DFT results

r2SCAN gives In2 La1 Pd3 in P6_3/mmc a lattice parameter a of 4.641 Å and a c lattice constant of 13.24 Å.

PBEsol predicts that the Cu1 Sb1 Se1 (0 1 0) surface in Pnma (8.2 Å film) has a surface energy σ of 0.43 J m-2.